Calculated properties

When a (11-20)-oriented alpha-Bi2Mg3 surface in P-3m1, no. 164 (film thickness 9.4 Å) is calculated with PBE, the surface energy is 0.4 J/m². We ran rSCAN on a (110)-oriented ordered W0.5Mo0.5Si2 surface in Cmme, no. 67 (film thickness 5.9 Å) (remark: doubtful: it includes the strain energy of another functional's geometry) and found that its surface energy is 2.5 J/m². We ran PBE on the (110) surface of In2TeSe in P4/mmm (6.1 Å film) and found that its surface energy is 0.1 J/m². When the (11-20) surface of TlBiSe2 in R-3m (6.5 Å film) is calculated with PBE, the surface energy is 0.5 J/m².